Formula & Symmetry & Method & Volume [Å³/atom] \\
\hline
monoclinic Sr$_{3}$InSn$_{3}$ & C2/m & r2SCAN meta-GGA & 33.1 \\
monoclinic Na$_{3}$Dy$_{2}$TmTe$_{6}$ & C2/m & r2SCAN+rVV10 & 30.7 \\
tetragonal Fe$_{2}$Zn & I4/mmm & r2SCAN meta-GGA & 12.4 \\
tetragonal SrFeRhAs$_{2}$ & I$\bar{4}$m2 & r2SCAN meta-GGA & 19.9 \\